Calculated properties

With r2SCAN, we obtain for Nb<sub>3</sub>Mn<sub>5</sub>Co<sub>3</sub>Al (No. 156) a shear modulus of elasticity of 91.9 GPa, an elastic modulus (E) of 227 GPa, a Poisson's ratio ν of 0.23, a theoretical density of 7.91 g/cm3, a bulk modulus (K) of 142 GPa and an A<sub>U</sub> of 0.16.

Calculations on Sr<sub>2</sub>RhN (No. 123) with r²SCAN+rVV10 yield a shear modulus of elasticity of 27.6 GPa, an elastic modulus (E) of 72.2 GPa, a Poisson's ratio ν of 0.31, a theoretical density of 4.53 g/cm3, a bulk modulus (K) of 56.2 GPa and an A<sub>U</sub> of 6.4.

Calculations on Ca<sub>2</sub>Au<sub>4</sub>InGe<sub>3</sub> (No. 115) with r2SCAN yield a volume-normalized absorption cross section of a small nanosphere in water (400–700 nm) of 21 μm²/μm³ and a volume-normalized absorption cross section of a small nanosphere in water (700–1350 nm) of 6.3 μm²/μm³.

With r²SCAN+U, we obtain for AgNi(O<sub>2</sub>)<sub>2</sub> (No. 2) a resistivity × MFP, worst axis of 311 ×10⁻¹⁶ Ω m².

Calculations on CaLaNi<sub>2</sub>Ge<sub>4</sub> (No. 38) with r2SCAN yield an elastic stiffness C44 of 50.8 GPa, an elastic stiffness C55 of 61.9 GPa and an elastic stiffness C66 of 44.2 GPa.

With r2SCAN, we obtain for RhPt<sub>2</sub>B (No. 59) a lightness (L*) of 82, a colour parameter a* of 1, a CIELAB b* of 8 and a CIELAB chroma of 8.

Calculations on PuFeC<sub>2</sub> (No. 129) with r2SCAN yield a spectral reflectance R(λ) at 450 nm of 46 %, a spectral reflectance R(λ) at 550 nm of 51 %, a spectral reflectance R(λ) at 633 nm of 55 % and a spectral reflectance R(λ) at 650 nm of 55 %.

Calculations on LaMg2GaN (Cmcm) with r2SCAN yield a resistivity × MFP, worst axis of 354 ×10⁻¹⁶ Ω m².

Calculations on BaHfV<sub>2</sub>O<sub>8</sub> (No. 164) with r2SCAN yield an electron band mass of 1.50 mₑ.

With r2SCAN, we obtain for Cs<sub>2</sub>Al<sub>2</sub>O(OH)<sub>6</sub> (No. 41) a minimum oxygen–hydrogen bond distance d<sub>min</sub> of 0.96 Å, a minimum aluminum–oxygen bond distance d<sub>min</sub> of 1.72 Å and a minimum cesium–oxygen bond distance d<sub>min</sub> of 3.01 Å.

With r2SCAN, we obtain for KCdAsO<sub>4</sub> (No. 148) an electron band mass of 0.46 mₑ.

With r2SCAN, we obtain for LiMg(NH<sub>3</sub>)<sub>2</sub>(BH<sub>4</sub>)<sub>3</sub> (No. 176) a highest NQR transition frequency for N of 2.41 MHz.